[LDA] Ni2Ir3 (100) surface in C2/m, no. 12, thickness t = 3.8 Å: electronic density of states near the Fermi level (within about 0.2 eV) = 1.806 states/eV per atom
[BLYP] tetragonal WSi2 in I4/mmm: electronic density of states near the Fermi level (within about 0.2 eV) = 0.081 states/eV per atom